Calculated properties

1. tetragonal CdK2O2 (space group No. 139): r2SCAN energy of formation -1.2 eV per atom
2. tetragonal Ga5InZr2 (space group No. 139): r2SCAN energy of formation -0.4 eV per atom
3. Rb3MoO4(OH) (space group Cc): r2SCAN energy of formation -2.0 eV per atom
4. orthorhombic Cu9K2S6 (space group No. 38): r2SCAN energy of formation -0.5 eV per atom